Computed values

According to HSE06, SiSn [P6_3mc] (-0.5% equibiaxial strain in (0001)) has a strain normal to the (0001) plane of 0.202 %. At the PBEsol level, ScIn2AlN4 [R-3m] (+3.6% equibiaxial strain in (0001)) shows a strain normal to the (0001) plane of -1.717 %. According to r²SCAN, RaMgPH [P3m1] (+0.5% equibiaxial strain in (0001)) has a strain normal to the (0001) plane of -0.466 %. According to r²SCAN, ZnMoN2 [P63/mmc] (-0.5% biaxial strain in the (0001) plane) has a strain normal to the (0001) plane of 0.262 %.